Simulation summary

RPBE run on interfacial diffusion of F along the Ti-terminated Ir(111)–TiN(111) coincidence boundary, periodic interface cell with 16:13 surface cells, 13.9° between the lattices, TiN strain 0.8% × 0.8% (remark: the same calculation in r2SCAN missed its lab check; an idealized interface) finished: activation energy for migration of interstitial F along [-101] = 1.98 eV, activation energy for migration of interstitial F along [1-21] = 1.98 eV
r2SCAN run on F diffusion along the Σ9 (114)[1-10] symmetric tilt grain boundary in bcc W (remark: this method missed its lab check) finished: activation energy for migration of interstitial F along [1-10] = 0.92 eV, activation energy for migration of interstitial F along [22-1] = 3.88 eV